[mBJ] TiMgN₂ (#166): calculated band-gap energy = 1.16 eV
[HISS] CuNa₂AsS₄ (#121): calculated direct band gap = 2.696 eV
[MS0] Ga₄HgP₄Se (#160), +1.5% biaxial strain in the (0001) plane (remark: doubtful: the differences between the cells may be largely numerical noise or rounding): calculated direct band gap = 1.139 eV
[DD-RSH-CAM+SOC] AuPS2 (Cm): calculated band-gap energy = 1.01 eV
[PBEsol+D3(BJ)] CdI2-type SiS₂, -1% uniaxial strain along [11-20]: minimum optical phonon frequency ω_min at the Γ point (imaginary modes negative) = 250.9 1/cm
[r²SCAN] TaPt8 (I4/mmm), +1.6% uniaxial strain along [100], other dimensions held: electronic DOS in a window of about ±0.2 eV centered on the Fermi energy = 0.840 states/eV per atom, strain energy = 4.443 meV/atom, axial stress under uniaxial loading (tensile positive) = 5.580 GPa
[r²SCAN] AlGaS₃ (#9), +1.5% uniaxial strain along [001]: static relative permittivity = 8.6
[r²SCAN] NiIr₅ (#123), +2% biaxial strain in the (110) plane: minimum optical phonon frequency ω_min at the Γ point (imaginary modes negative) = 67.94 1/cm
[LDA] Al₉Ni₂Ti (#2) (remark: doubtful: the cell and its end members may not have kept one structure): formation energy referenced to the C2/m phases of NiAl₃ and TiAl₃ = 61.08 meV/atom
[rev-vdW-DF2] MgBa₂S₂BrCl (#107) (remark: doubtful: the cell isn't fully relaxed): formation energy per atom = -2.22 eV/atom
[DD-RSH-CAM+SOC] RhAsTe (P213), on the lattice of RhAsSe: calculated direct band gap = 1.225 eV
[HSE06] AlGaAsSb (#160), +4.5% shear strain between [11-20] and [0001]: calculated band-gap energy = 0.44 eV
[HSE06] MoRe₃Se₂Te₆ (#156): calculated band-gap energy = 0.00 eV
[HSE06] Cr₂LuSi₂ (#139): minimum optical phonon frequency ω_min at the Γ point (imaginary modes negative) = 138.1 1/cm
[MACE-MPA-0 (machine-learned potential)] Ni₂V₂GeSi (#99): bulk modulus B_0 = 178 GPa
[HSE12s] kesterite SnZnCu₂S₄: calculated direct band gap = 1.740 eV